monoclinic ordered In0.5Ga0.5S0.25Te0.5Se0.25 (Pm, No. 6) was studied in r²SCAN+rVV10, where its calculated energy band gap equals 0.76 eV.

Within AM05, trigonal ordered W0.25Mo0.75N (P3m1, No. 156) (remark: doubtful: it includes the strain energy of another functional's geometry) is found to have a formation energy of -0.19 eV per atom.